Relaxed structures from a DFT study of Ir(CF3C(O)CC(CF3)O) adsorbed on Ir(100)

They can include metastable forms and reference structures, such as a clean host or a free molecule. Learned potentials proposed many of the starting structures, and made any amorphous part.

A slab (C5F6Ir126O2), relaxed in rev-vdW-DF2 with the first 75 atoms held:
139
Lattice="13.643 0 0 0 13.643 0 0 0 25" pbc="T T F"
Ir 0 0 6
Ir 2.729 0 6
Ir 5.457 0 6
Ir 8.186 0 6
Ir 10.914 0 6
Ir 0 2.729 6
Ir 2.729 2.729 6
Ir 5.457 2.729 6
Ir 8.186 2.729 6
Ir 10.914 2.729 6
Ir 0 5.457 6
Ir 2.729 5.457 6
Ir 5.457 5.457 6
Ir 8.186 5.457 6
Ir 10.914 5.457 6
Ir 0 8.186 6
Ir 2.729 8.186 6
Ir 5.457 8.186 6
Ir 8.186 8.186 6
Ir 10.914 8.186 6
Ir 0 10.914 6
Ir 2.729 10.914 6
Ir 5.457 10.914 6
Ir 8.186 10.914 6
Ir 10.914 10.914 6
Ir 1.364 1.364 7.929
Ir 4.093 1.364 7.929
Ir 6.822 1.364 7.929
Ir 9.55 1.364 7.929
Ir 12.279 1.364 7.929
Ir 1.364 4.093 7.929
Ir 4.093 4.093 7.929
Ir 6.822 4.093 7.929
Ir 9.55 4.093 7.929
Ir 12.279 4.093 7.929
Ir 1.364 6.822 7.929
Ir 4.093 6.822 7.929
Ir 6.822 6.822 7.929
Ir 9.55 6.822 7.929
Ir 12.279 6.822 7.929
Ir 1.364 9.55 7.929
Ir 4.093 9.55 7.929
Ir 6.822 9.55 7.929
Ir 9.55 9.55 7.929
Ir 12.279 9.55 7.929
Ir 1.364 12.279 7.929
Ir 4.093 12.279 7.929
Ir 6.822 12.279 7.929
Ir 9.55 12.279 7.929
Ir 12.279 12.279 7.929
Ir 0 0 9.859
Ir 2.729 0 9.859
Ir 5.457 0 9.859
Ir 8.186 0 9.859
Ir 10.914 0 9.859
Ir 0 2.729 9.859
Ir 2.729 2.729 9.859
Ir 5.457 2.729 9.859
Ir 8.186 2.729 9.859
Ir 10.914 2.729 9.859
Ir 0 5.457 9.859
Ir 2.729 5.457 9.859
Ir 5.457 5.457 9.859
Ir 8.186 5.457 9.859
Ir 10.914 5.457 9.859
Ir 0 8.186 9.859
Ir 2.729 8.186 9.859
Ir 5.457 8.186 9.859
Ir 8.186 8.186 9.859
Ir 10.914 8.186 9.859
Ir 0 10.914 9.859
Ir 2.729 10.914 9.859
Ir 5.457 10.914 9.859
Ir 8.186 10.914 9.859
Ir 10.914 10.914 9.859
Ir 1.364 1.365 11.807
Ir 4.108 1.378 11.821
Ir 6.825 1.368 11.826
Ir 9.546 1.362 11.81
Ir 12.285 1.366 11.808
Ir 1.348 4.09 11.798
Ir 4.082 4.095 11.792
Ir 6.816 4.096 11.828
Ir 9.531 4.068 11.822
Ir 12.279 4.082 11.806
Ir 1.351 6.828 11.809
Ir 4.077 6.838 11.785
Ir 6.822 6.825 11.797
Ir 9.556 6.823 11.796
Ir 12.283 6.821 11.812
Ir 6.821 9.541 11.822
Ir 9.56 9.547 11.796
Ir 12.281 9.549 11.809
Ir 1.368 9.553 11.811
Ir 4.09 9.556 11.806
Ir 1.371 12.279 11.807
Ir 4.115 12.3 11.832
Ir 6.823 12.272 11.82
Ir 9.546 12.283 11.808
Ir 12.286 12.273 11.8
Ir 2.721 0.005 13.63
Ir 2.712 2.736 13.626
Ir 10.915 2.722 13.634
Ir 13.641 2.729 13.631
Ir 10.922 5.448 13.615
Ir 2.709 5.456 13.61
Ir 5.34 5.488 13.624
Ir 13.64 5.456 13.626
Ir -0.001 8.191 13.63
Ir 2.738 8.191 13.626
Ir 10.905 8.188 13.624
Ir 0.003 10.914 13.628
Ir 2.733 10.918 13.631
Ir 5.455 10.905 13.631
Ir 8.203 10.89 13.621
Ir 10.918 10.911 13.628
Ir 0.006 13.64 13.625
Ir 10.941 13.633 13.616
Ir 5.402 0.011 13.7
Ir 5.358 2.769 13.718
Ir 8.289 5.479 13.664
Ir 5.47 8.189 13.708
Ir 8.181 8.184 13.703
Ir 8.287 13.598 13.667
Ir 8.229 2.76 13.821
O 6.942 0.333 15.232
C 6.727 2.821 15.283
Ir 6.804 6.591 15.311
C 7.437 1.588 15.547
C 6.246 3.752 16.284
O 6.531 4.971 16.523
F 9.328 0.604 16.656
C 8.323 1.492 16.799
F 4.893 1.917 17.086
F 8.862 2.694 17.104
F 4.071 3.937 17.227
C 5.206 3.209 17.302
F 7.582 1.093 17.859
F 5.692 3.324 18.555

A slab (C5F6Ir126O2), relaxed in rev-vdW-DF2 with the first 75 atoms held:
139
Lattice="13.643 0 0 0 13.643 0 0 0 25" pbc="T T F"
Ir 0 0 6
Ir 2.729 0 6
Ir 5.457 0 6
Ir 8.186 0 6
Ir 10.914 0 6
Ir 0 2.729 6
Ir 2.729 2.729 6
Ir 5.457 2.729 6
Ir 8.186 2.729 6
Ir 10.914 2.729 6
Ir 0 5.457 6
Ir 2.729 5.457 6
Ir 5.457 5.457 6
Ir 8.186 5.457 6
Ir 10.914 5.457 6
Ir 0 8.186 6
Ir 2.729 8.186 6
Ir 5.457 8.186 6
Ir 8.186 8.186 6
Ir 10.914 8.186 6
Ir 0 10.914 6
Ir 2.729 10.914 6
Ir 5.457 10.914 6
Ir 8.186 10.914 6
Ir 10.914 10.914 6
Ir 1.364 1.364 7.929
Ir 4.093 1.364 7.929
Ir 6.822 1.364 7.929
Ir 9.55 1.364 7.929
Ir 12.279 1.364 7.929
Ir 1.364 4.093 7.929
Ir 4.093 4.093 7.929
Ir 6.822 4.093 7.929
Ir 9.55 4.093 7.929
Ir 12.279 4.093 7.929
Ir 1.364 6.822 7.929
Ir 4.093 6.822 7.929
Ir 6.822 6.822 7.929
Ir 9.55 6.822 7.929
Ir 12.279 6.822 7.929
Ir 1.364 9.55 7.929
Ir 4.093 9.55 7.929
Ir 6.822 9.55 7.929
Ir 9.55 9.55 7.929
Ir 12.279 9.55 7.929
Ir 1.364 12.279 7.929
Ir 4.093 12.279 7.929
Ir 6.822 12.279 7.929
Ir 9.55 12.279 7.929
Ir 12.279 12.279 7.929
Ir 0 0 9.859
Ir 2.729 0 9.859
Ir 5.457 0 9.859
Ir 8.186 0 9.859
Ir 10.914 0 9.859
Ir 0 2.729 9.859
Ir 2.729 2.729 9.859
Ir 5.457 2.729 9.859
Ir 8.186 2.729 9.859
Ir 10.914 2.729 9.859
Ir 0 5.457 9.859
Ir 2.729 5.457 9.859
Ir 5.457 5.457 9.859
Ir 8.186 5.457 9.859
Ir 10.914 5.457 9.859
Ir 0 8.186 9.859
Ir 2.729 8.186 9.859
Ir 5.457 8.186 9.859
Ir 8.186 8.186 9.859
Ir 10.914 8.186 9.859
Ir 0 10.914 9.859
Ir 2.729 10.914 9.859
Ir 5.457 10.914 9.859
Ir 8.186 10.914 9.859
Ir 10.914 10.914 9.859
Ir 1.363 1.363 11.814
Ir 4.101 1.356 11.797
Ir 6.828 1.364 11.808
Ir 9.56 1.366 11.822
Ir 12.288 1.39 11.848
Ir 1.369 4.085 11.815
Ir 4.098 4.094 11.8
Ir 6.826 4.098 11.81
Ir 9.55 4.088 11.811
Ir 12.278 4.097 11.803
Ir 1.365 6.816 11.823
Ir 4.09 6.826 11.812
Ir 6.817 6.834 11.805
Ir 9.538 6.832 11.788
Ir 12.284 6.831 11.81
Ir 1.36 9.544 11.81
Ir 9.544 9.549 11.817
Ir 12.272 9.548 11.815
Ir 4.087 9.551 11.808
Ir 6.812 9.561 11.794
Ir 1.368 12.275 11.801
Ir 4.096 12.275 11.805
Ir 6.823 12.284 11.808
Ir 9.551 12.284 11.814
Ir 12.273 12.281 11.807
Ir 5.46 0.002 13.627
Ir 8.188 0.002 13.63
Ir 10.916 0.006 13.639
Ir 2.772 2.721 13.616
Ir 5.463 2.725 13.626
Ir 8.179 2.732 13.629
Ir 2.737 5.452 13.631
Ir 5.454 5.455 13.623
Ir 2.724 8.184 13.631
Ir 5.463 8.195 13.622
Ir 13.635 8.189 13.632
Ir -0.001 10.911 13.628
Ir 2.727 10.912 13.627
Ir 5.455 10.917 13.627
Ir 8.176 10.912 13.625
Ir 10.914 10.916 13.63
Ir 0.005 13.608 13.627
Ir 2.737 13.634 13.626
Ir 0.071 2.659 13.686
Ir 10.927 2.759 13.74
Ir 13.629 5.425 13.687
Ir 8.145 5.453 13.656
Ir 10.954 5.466 13.71
Ir 8.164 8.205 13.71
Ir 10.904 8.187 13.69
C 11.454 4.189 15.244
Ir 9.515 6.795 15.344
C 12.964 4.372 15.524
O 0.015 3.202 15.605
C 10.515 4.218 16.36
O 9.753 5.197 16.626
F 12.627 6.421 16.739
C 13.294 5.239 16.756
F 0.967 5.499 16.847
F 9.169 2.393 17.054
F 11.339 2.125 17.167
C 10.345 3.016 17.315
F 12.927 4.597 17.899
F 10.318 3.427 18.595

A slab (C5F6Ir126O2), relaxed in rev-vdW-DF2 with the first 75 atoms held:
139
Lattice="13.643 0 0 0 13.643 0 0 0 25" pbc="T T F"
Ir 0 0 6
Ir 2.729 0 6
Ir 5.457 0 6
Ir 8.186 0 6
Ir 10.914 0 6
Ir 0 2.729 6
Ir 2.729 2.729 6
Ir 5.457 2.729 6
Ir 8.186 2.729 6
Ir 10.914 2.729 6
Ir 0 5.457 6
Ir 2.729 5.457 6
Ir 5.457 5.457 6
Ir 8.186 5.457 6
Ir 10.914 5.457 6
Ir 0 8.186 6
Ir 2.729 8.186 6
Ir 5.457 8.186 6
Ir 8.186 8.186 6
Ir 10.914 8.186 6
Ir 0 10.914 6
Ir 2.729 10.914 6
Ir 5.457 10.914 6
Ir 8.186 10.914 6
Ir 10.914 10.914 6
Ir 1.364 1.364 7.929
Ir 4.093 1.364 7.929
Ir 6.822 1.364 7.929
Ir 9.55 1.364 7.929
Ir 12.279 1.364 7.929
Ir 1.364 4.093 7.929
Ir 4.093 4.093 7.929
Ir 6.822 4.093 7.929
Ir 9.55 4.093 7.929
Ir 12.279 4.093 7.929
Ir 1.364 6.822 7.929
Ir 4.093 6.822 7.929
Ir 6.822 6.822 7.929
Ir 9.55 6.822 7.929
Ir 12.279 6.822 7.929
Ir 1.364 9.55 7.929
Ir 4.093 9.55 7.929
Ir 6.822 9.55 7.929
Ir 9.55 9.55 7.929
Ir 12.279 9.55 7.929
Ir 1.364 12.279 7.929
Ir 4.093 12.279 7.929
Ir 6.822 12.279 7.929
Ir 9.55 12.279 7.929
Ir 12.279 12.279 7.929
Ir 0 0 9.859
Ir 2.729 0 9.859
Ir 5.457 0 9.859
Ir 8.186 0 9.859
Ir 10.914 0 9.859
Ir 0 2.729 9.859
Ir 2.729 2.729 9.859
Ir 5.457 2.729 9.859
Ir 8.186 2.729 9.859
Ir 10.914 2.729 9.859
Ir 0 5.457 9.859
Ir 2.729 5.457 9.859
Ir 5.457 5.457 9.859
Ir 8.186 5.457 9.859
Ir 10.914 5.457 9.859
Ir 0 8.186 9.859
Ir 2.729 8.186 9.859
Ir 5.457 8.186 9.859
Ir 8.186 8.186 9.859
Ir 10.914 8.186 9.859
Ir 0 10.914 9.859
Ir 2.729 10.914 9.859
Ir 5.457 10.914 9.859
Ir 8.186 10.914 9.859
Ir 10.914 10.914 9.859
Ir 1.359 1.368 11.803
Ir 4.092 1.363 11.799
Ir 6.833 1.362 11.807
Ir 9.555 1.367 11.81
Ir 12.28 1.366 11.807
Ir 1.38 4.109 11.825
Ir 4.089 4.083 11.806
Ir 6.83 4.079 11.795
Ir 9.557 4.091 11.806
Ir 12.282 4.095 11.805
Ir 1.384 6.825 11.833
Ir 4.098 6.823 11.83
Ir 6.828 6.826 11.808
Ir 9.549 6.827 11.81
Ir 12.28 6.827 11.809
Ir 1.359 9.548 11.815
Ir 4.086 9.545 11.821
Ir 6.812 9.541 11.808
Ir 9.543 9.549 11.82
Ir 12.278 9.55 11.812
Ir 1.361 12.281 11.803
Ir 4.098 12.278 11.804
Ir 6.832 12.282 11.8
Ir 9.557 12.283 11.798
Ir 12.281 12.28 11.807
Ir 0.002 0.001 13.627
Ir 2.727 0.003 13.623
Ir 5.454 0.002 13.618
Ir 10.918 0.001 13.627
Ir 2.729 2.708 13.623
Ir 5.46 2.716 13.621
Ir 8.19 2.73 13.629
Ir 10.918 2.729 13.628
Ir 13.641 2.728 13.628
Ir 5.508 5.413 13.593
Ir 8.2 5.462 13.622
Ir 10.914 5.46 13.627
Ir 13.62 5.458 13.63
Ir 10.908 8.184 13.631
Ir 13.639 8.189 13.634
Ir 2.729 10.939 13.62
Ir 10.912 10.923 13.626
Ir 13.638 10.921 13.627
Ir 5.448 10.961 13.645
Ir 8.195 13.633 13.622
Ir 2.688 5.425 13.693
Ir 2.71 8.217 13.722
Ir 8.17 8.187 13.702
Ir 8.204 10.931 13.702
Ir 5.432 8.072 13.835
Ir 6.791 9.614 15.344
C 3.936 7.966 15.425
O 3.337 5.629 15.646
C 3.907 6.672 16.076
C 4.071 9.106 16.344
O 5.152 9.723 16.573
F 2.441 10.82 16.71
F 1.84 8.758 17.136
C 2.872 9.621 17.175
C 4.616 6.456 17.436
F 5.867 6.978 17.41
F 4.709 5.159 17.741
F 3.935 7.08 18.429
F 3.234 9.8 18.459

A slab (C5F6Ir126O2), relaxed in rev-vdW-DF2 with the first 75 atoms held:
139
Lattice="13.643 0 0 0 13.643 0 0 0 25" pbc="T T F"
Ir 0 0 6
Ir 2.729 0 6
Ir 5.457 0 6
Ir 8.186 0 6
Ir 10.914 0 6
Ir 0 2.729 6
Ir 2.729 2.729 6
Ir 5.457 2.729 6
Ir 8.186 2.729 6
Ir 10.914 2.729 6
Ir 0 5.457 6
Ir 2.729 5.457 6
Ir 5.457 5.457 6
Ir 8.186 5.457 6
Ir 10.914 5.457 6
Ir 0 8.186 6
Ir 2.729 8.186 6
Ir 5.457 8.186 6
Ir 8.186 8.186 6
Ir 10.914 8.186 6
Ir 0 10.914 6
Ir 2.729 10.914 6
Ir 5.457 10.914 6
Ir 8.186 10.914 6
Ir 10.914 10.914 6
Ir 1.364 1.364 7.929
Ir 4.093 1.364 7.929
Ir 6.822 1.364 7.929
Ir 9.55 1.364 7.929
Ir 12.279 1.364 7.929
Ir 1.364 4.093 7.929
Ir 4.093 4.093 7.929
Ir 6.822 4.093 7.929
Ir 9.55 4.093 7.929
Ir 12.279 4.093 7.929
Ir 1.364 6.822 7.929
Ir 4.093 6.822 7.929
Ir 6.822 6.822 7.929
Ir 9.55 6.822 7.929
Ir 12.279 6.822 7.929
Ir 1.364 9.55 7.929
Ir 4.093 9.55 7.929
Ir 6.822 9.55 7.929
Ir 9.55 9.55 7.929
Ir 12.279 9.55 7.929
Ir 1.364 12.279 7.929
Ir 4.093 12.279 7.929
Ir 6.822 12.279 7.929
Ir 9.55 12.279 7.929
Ir 12.279 12.279 7.929
Ir 0 0 9.859
Ir 2.729 0 9.859
Ir 5.457 0 9.859
Ir 8.186 0 9.859
Ir 10.914 0 9.859
Ir 0 2.729 9.859
Ir 2.729 2.729 9.859
Ir 5.457 2.729 9.859
Ir 8.186 2.729 9.859
Ir 10.914 2.729 9.859
Ir 0 5.457 9.859
Ir 2.729 5.457 9.859
Ir 5.457 5.457 9.859
Ir 8.186 5.457 9.859
Ir 10.914 5.457 9.859
Ir 0 8.186 9.859
Ir 2.729 8.186 9.859
Ir 5.457 8.186 9.859
Ir 8.186 8.186 9.859
Ir 10.914 8.186 9.859
Ir 0 10.914 9.859
Ir 2.729 10.914 9.859
Ir 5.457 10.914 9.859
Ir 8.186 10.914 9.859
Ir 10.914 10.914 9.859
Ir 12.269 1.349 11.826
Ir 1.357 1.369 11.811
Ir 4.089 1.368 11.809
Ir 6.825 1.366 11.82
Ir 9.556 1.365 11.795
Ir 1.352 4.096 11.818
Ir 4.087 4.096 11.815
Ir 6.805 4.105 11.806
Ir 9.537 4.096 11.809
Ir 12.275 4.088 11.799
Ir 1.372 6.826 11.797
Ir 4.093 6.824 11.808
Ir 6.821 6.827 11.806
Ir 9.555 6.817 11.812
Ir 12.291 6.816 11.811
Ir 9.548 9.547 11.802
Ir 12.29 9.546 11.804
Ir 1.37 9.55 11.805
Ir 4.095 9.552 11.809
Ir 6.82 9.554 11.805
Ir 1.367 12.276 11.803
Ir 4.099 12.282 11.809
Ir 6.827 12.286 11.822
Ir 9.551 12.276 11.817
Ir 12.277 12.275 11.822
Ir 0.032 0.001 13.626
Ir 2.732 0.001 13.628
Ir 5.453 0.003 13.633
Ir 2.715 2.729 13.63
Ir 5.447 2.734 13.626
Ir 2.719 5.466 13.627
Ir 5.452 5.465 13.628
Ir 8.178 5.482 13.626
Ir 0.009 8.174 13.623
Ir 2.73 8.187 13.627
Ir 5.459 8.189 13.628
Ir 8.184 8.193 13.629
Ir 10.914 8.18 13.622
Ir 0.011 10.907 13.63
Ir 2.731 10.916 13.627
Ir 5.462 10.918 13.628
Ir 8.19 10.909 13.633
Ir 10.92 10.875 13.619
Ir 8.21 0.029 13.695
Ir 8.15 2.743 13.687
Ir 10.841 2.672 13.748
Ir 13.621 2.727 13.698
Ir 0.003 5.46 13.716
Ir 10.905 5.476 13.662
Ir 10.961 13.59 13.68
C 9.411 2.251 15.267
Ir 12.238 4.08 15.355
C 9.214 0.726 15.521
O 10.436 0.102 15.598
C 9.56 3.228 16.343
O 10.666 3.794 16.621
C 8.388 0.288 16.749
F 7.086 0.631 16.67
F 7.22 3.247 16.942
F 8.453 12.595 16.911
F 8.313 5.136 16.966
C 8.411 3.803 17.208
F 8.892 0.859 17.882
F 8.68 3.645 18.517
